- Rb2SCl4 in I4/mmm: diffusion Monte Carlo on cohesion (with LDA's fixed nodes, against r2SCAN+rVV10) DMC correction to E_coh -0.13 eV/atom
- Y₃SiN₄F in P6₃mc: diffusion Monte Carlo on cohesion (with LDA's fixed nodes, against r2SCAN) DMC correction to E_coh 0.07 eV/atom
- Cs₇CNCl₆ in P1: diffusion Monte Carlo on cohesion (with LDA's fixed nodes, against r2SCAN) DMC correction to E_coh 0.05 eV/atom
- ScZnLiN₂ in P3m1: diffusion Monte Carlo on cohesion (with LDA's fixed nodes, against r2SCAN) DMC correction to E_coh -0.14 eV/atom
- paratellurite (TeO₂): diffusion Monte Carlo on cohesion (with LDA's fixed nodes, against r2SCAN+rVV10) DMC correction to E_coh -0.35 eV/atom
- Cs₂SiSb₂ in Ibam: diffusion Monte Carlo on cohesion (with LDA's fixed nodes, against r2SCAN) DMC correction to E_coh 0.02 eV/atom
- Cs₂SiAs₂ in Ibam: diffusion Monte Carlo on cohesion (with LDA's fixed nodes, against r2SCAN) DMC correction to E_coh 0.06 eV/atom
- SF₂ in P4₂/mnm: diffusion Monte Carlo on cohesion (with LDA's fixed nodes, against r2SCAN) DMC correction to E_coh -0.20 eV/atom
- Ca₄TeSe₃ in R-3m: diffusion Monte Carlo on cohesion (with LDA's fixed nodes, against r2SCAN+rVV10) DMC correction to E_coh -0.20 eV/atom
- BOF in Pnma: diffusion Monte Carlo on cohesion (with LDA's fixed nodes, against r2SCAN) DMC correction to E_coh -0.01 eV/atom
- CaMgPO₄F in C2/c: diffusion Monte Carlo on cohesion (with LDA's fixed nodes, against r2SCAN) DMC correction to E_coh -0.07 eV/atom
- Al₃Mg₇Ca₂P₉ in P6₃: diffusion Monte Carlo on cohesion (with LDA's fixed nodes, against r2SCAN) DMC correction to E_coh -0.10 eV/atom
- chalcopyrite MgSiAs₂ in I-42d: diffusion Monte Carlo on cohesion (with LDA's fixed nodes, against r2SCAN+rVV10) DMC correction to E_coh -0.20 eV/atom
- CaCl₂F₁₂ in P-3: diffusion Monte Carlo on cohesion (with LDA's fixed nodes, against r2SCAN) DMC correction to E_coh -0.31 eV/atom
- β-AlF₃: diffusion Monte Carlo on cohesion (with LDA's fixed nodes, against r2SCAN) DMC correction to E_coh 0.05 eV/atom
- SiNF in Pca2₁: diffusion Monte Carlo on cohesion (with LDA's fixed nodes, against r2SCAN) DMC correction to E_coh 0.05 eV/atom
- Be₃N₂ in Ia-3: diffusion Monte Carlo on cohesion (with LDA's fixed nodes, against r2SCAN) DMC correction to E_coh -0.24 eV/atom
- Te₂Br in C2/m: diffusion Monte Carlo on cohesion (with LDA's fixed nodes, against r2SCAN+rVV10) DMC correction to E_coh -0.19 eV/atom
- Be13C5N2 in P4/mmm: diffusion Monte Carlo on cohesion (with LDA's fixed nodes, against r2SCAN) DMC correction to E_coh -0.30 eV/atom
- tetragonal SiS2 in I-42d: diffusion Monte Carlo on cohesion (with LDA's fixed nodes, against r2SCAN) DMC correction to E_coh 0.02 eV/atom
- AlSbO₄ in P-42₁m: diffusion Monte Carlo on cohesion (with LDA's fixed nodes, against r2SCAN+rVV10) DMC correction to E_coh -0.07 eV/atom
- Al₂O₃ in Pbcn: diffusion Monte Carlo on cohesion (with LDA's fixed nodes, against r2SCAN) DMC correction to E_coh 0.00 eV/atom
- Be₂TeSe in I-42d: diffusion Monte Carlo on cohesion (with LDA's fixed nodes, against r2SCAN) DMC correction to E_coh -0.10 eV/atom
- ZrMgN₂ in I4₁/amd: diffusion Monte Carlo on cohesion (with LDA's fixed nodes, against r2SCAN) DMC correction to E_coh 0.09 eV/atom